Computed values

When Ge on Y's site next to interstitial H in cubic Y2O3 (space group Ia-3) (charge -1, spin 1/2, on the Y site with 6 O at a mean 2.28 Å, about C1 symmetry, nucleus: H with 1 O at 0.99 Å and 2 Y at 2.65 to 2.75 Å, part of the defect, 2.24 Å from the atom with the most spin) is calculated with r2SCAN on HSE06 geometries (remark: this charge is never the stable one), the ¹H isotropic hyperfine coupling constant is -0.04 MHz, the ¹H anisotropic hyperfine constant b (A∥ = a + 2b) is 17.7 MHz and the ∫(ρ↑ − ρ↓) dV over the atom's Voronoi cell is 0.144 electrons.
When Si on Al's site next to interstitial H in θ-Al2O3 (space group C2/m) (charge +1, spin 1/2, on the Al site with 4 O at a mean 1.77 Å, about C1 symmetry, nucleus: H with 1 O at 1.41 Å, part of the defect and with the most spin) is calculated with r2SCAN on HSE06 geometries (remark: this charge is never the stable one), the ¹H isotropic hyperfine coupling constant is 757 MHz, the ¹H anisotropic hyperfine constant b (A∥ = a + 2b) is 15.0 MHz and the ∫(ρ↑ − ρ↓) dV over the atom's Voronoi cell is 0.467 electrons.
We ran HSE on a nearest-neighbor Se(Si)–H(i) pair in Si (charge 0, spin 1/2, about C3v symmetry, nucleus: H with 1 Si at 1.53 Å, part of the defect, 5.96 Å from the atom with the most spin) (remark: the cell is far too small for this state) and found that its ¹H isotropic hyperfine coupling constant is 8.95 MHz, its ¹H anisotropic hyperfine constant b (A∥ = a + 2b) is 0.08 MHz, its ∫(ρ↑ − ρ↓) dV over the atom's Voronoi cell is 0.004 electrons and its local s-channel spin population (PAW-sphere projection) is 0.002 electrons.
We ran HSE on a nearest-neighbor S(C)–H(i) pair in cubic diamond (C) (charge 0, spin 1/2, about Cs symmetry, nucleus: H with 1 S at 1.28 Å, part of the defect, 1.28 Å from the atom with the most spin) and found that its ¹H isotropic hyperfine coupling constant is -7.26 MHz, its ¹H anisotropic hyperfine constant b (A∥ = a + 2b) is 5.52 MHz, its ∫(ρ↑ − ρ↓) dV over the atom's Voronoi cell is 0.017 electrons and its local s-channel spin population (PAW-sphere projection) is -0.002 electrons.
We ran DD-PBE0 on HSE06 geometries on interstitial H next to interstitial H in ZrSiO4 (space group I41/amd) (charge +1, spin 1/2, about C1 symmetry, nucleus: H with 1 O at 0.99 Å, part of the defect, 2.91 Å from the atom with the most spin) (remark: this charge is never the stable one) and found that its ¹H isotropic hyperfine coupling constant is 3.14 MHz, its ¹H anisotropic hyperfine constant b (A∥ = a + 2b) is 2.55 MHz and its ∫(ρ↑ − ρ↓) dV over the atom's Voronoi cell is 0.003 electrons.